Calculated properties

When Cu<sub>Al</sub> in Al<sub>3</sub>YN<sub>4</sub> (Cm) (ordered alloy, Wyckoff position 2a, coordinated by 4 N at an average distance of 1.96 Å) is calculated with r²SCAN, the distance between Cu and its nearest neighbor N in the -2 charge state is 1.96 Å and the distance of the Cu atom from the lattice site, charge -2 is 0.53 Å.